{"compound": "intermetallic Zr4NiCu", "space_group": "P4/mcc", "system": "neutral vacancy on the copper sublattice, 24-atom cell, from the pure elements", "method": "r2SCAN+SOC", "remark": "doubtful: it includes the strain energy of another functional's geometry", "energy of formation [eV]": 1.22}
{"compound": "Sn2Ge4SeTe5", "space_group": "Pm", "system": "neutral vacancy on the tellurium sublattice (site 3 of 5), 24-atom cell, from the pure elements", "method": "LDA", "remark": "doubtful: it includes the strain energy of another functional's geometry", "energy of formation [eV]": 1.58}
{"compound": "NbW3Mo2C3", "space_group": "P3m1", "system": "neutral C interstitial, 36-atom cell, from the pure elements", "method": "r2SCAN", "energy of formation [eV]": 0.80}
{"compound": "Fe7CoB4 (iron cobalt boride)", "space_group": "Amm2", "system": "neutral antisite cobalt on the boron sublattice, 36-atom cell, from the pure elements", "method": "r2SCAN", "energy of formation [eV]": 2.04}